Computed values

| crystal | system | method | remark | result |
|---|---|---|---|---|
| Mo(NMe2)4 adsorbed on Ru(0001), with a full layer of H in fcc hollows | adsorbed without dissociation, 0.99/nm² | r2SCAN+rVV10 | at best metastable, as a reacted form is lower in r2SCAN+rVV10 | net Bader charge on the adsorbate 0.47 e; work function change on adsorption -2.49 eV; magnitude of the adsorbate's Hirshfeld spin moment 0.60 μB |
| CH3CHC adsorbed on Ru/Si-terminated CsCl-type RuSi(110) | - | rev-vdW-DF2 | - | net Bader charge on the adsorbate -1.02 e; work function change on adsorption (one adsorbate per 0.97 nm²) -0.36 eV; highest harmonic wavenumber of the adsorbate 3017 cm-1 |
| CHCN on Co(0001) | - | rev-vdW-DF2 | - | net Bader charge on the adsorbate -1.06 e; work function change on adsorption (one adsorbate per 0.85 nm²) -0.28 eV; highest harmonic wavenumber of the adsorbate 3008 cm-1 |
| SiBr4 adsorbate on non-crystalline Al2O3 with an areal density of 7.2 OH groups per nm² | adsorbed without dissociation, 0.90/nm² | r2SCAN+rVV10 | one small patch, and a learned potential made the glass; the surface is metastable, as it has a lower form; at best metastable, as a reacted form is lower in r2SCAN+rVV10 | net Bader charge on the adsorbate 0.06 e; vacuum level shift on adsorption 1.01 eV |